formula  symmetry  case  method  remark  specific surface energy [J/m^2]
(110) fluorite-type PtSn2 surface  -  11.4 Å film  HSE12s+SOC  doubtful: it includes the strain energy of another functional's geometry  0.69
La2ZnIrO6  P21/c  (010) surface, 8.6 Å film  DFT-PBEsol  -  1.34
(0001) Ag2Cu5 surface  No. 166  14.8 Å film  PET-OMat-S (machine-learned potential)  -  0.71
Nb5GaSn2  C2/c  (100) surface, 10.6 Å film  PET-MAD-S 1.6 (machine-learned potential)  -  2.01